Simulation summary

compound & space group & case & functional & interatomic separation r(P-Zn) for the 4 Zn atoms closest to P [angstrom] & P–Zn bond-stretching force constant (4 nearest Zn neighbours) [eV/Å²] \\
\hline
Te1 Zn1 & F4̄3m & P_Te, q = -1 & r2SCAN & 2.32 & 6.1 \\